Calculated properties

HSE06 hybrid DFT gives Na2YAuCl6 (Fm-3m) (under 4 GPa) a calculated smallest direct gap of 3.616 eV.

PET-OMat-S (machine-learned potential) predicts that BaCa3O4 (C2/m) (-0.75% biaxial strain in the (010) plane) has an energy relative to the unstrained cell of 0.949 meV/atom and a mean in-plane stress, positive in tension of -1.267 GPa.

GFN1-xTB (tight binding) predicts that W4SeS7 (Cm) (ε_biax = -2.4% in the (100) plane) has an energy relative to the unstrained cell of 15.18 meV/atom and a mean in-plane stress, positive in tension of -6.149 GPa.

PW91 predicts that FeCo3 (P4/mmm) (ε_biax = +1% in the (100) plane) has a magnetic moment of 1.89 μB/atom.

PBE+SOC gives TaW2Mo (F-43m) a density of states within about 0.2 eV of the Fermi level of 0.427 states/eV per atom and a mean Fermi velocity of 7.289 10⁵ m/s.

DFT (PBEsol) predicts that SiO2 (Cc) ([010] axis strained uniaxially by -1.2%) (remark: doubtful) has a hole mass (harmonic mean over directions) of 2.396 m_e.

rev-vdW-DF2 predicts that Hf2ZrSe6 (P-3m1) (ε_biax = +0.8% in the (0001) plane) has an energy relative to the unstrained cell of 1.407 meV/atom and a mean in-plane stress, positive in tension of 1.084 GPa.

r2SCAN meta-GGA gives Ga2PAs (Pmn2_1) a volume of 21.5 Å³/atom.